formula & symmetry & functional & remark & hole eff. mass (directional harmonic avg.) [m₀] \\
\hline
TaSbO5 & Cc & DFT (PBE) & doubtful & 3.457 \\